Simulation summary

A neutral lanthanum-site vacancy in RuLaCa₂Sr (space group P4/mmm) (supercell of 30 atoms) was studied in DFT-r2SCAN, where its mean outward displacement of first-shell atoms from the defect site equals 0.121 Å and its maximum host-atom displacement Δr_max equals 0.220 Å.